First-principles data

We ran r2SCAN on interstitial Rh in WN [Pm-3m] and found that its net Bader charge of rhodium is 0.91 e, its local magnetic moment on Rh is 0 μB, its relaxation volume ΔV_rel is 10.3 Å3 and its minimum Rh-N distance is 2.07 Å.
When an extra Rh atom in amorphous Si4O5N2 (charge 0, mean over cells' lowest sites) is calculated with r2SCAN (remark: a learned potential made the glass), the Rh Bader charge is -0.07 e and the net spin moment is 1 μB.